First-principles data

Al6P5Sb in C2, (100) surface, 17.7 Å film | HISS (remark: doubtful: it includes the strain energy of another functional's geometry) | surface energy per unit area: 1.04 J/m2